## GeO₈SiZr₂ [I4̄]
MS2 results
remark: doubtful: it includes the strain energy of another functional's geometry
formation energy from the elements: -3.0 eV atom⁻¹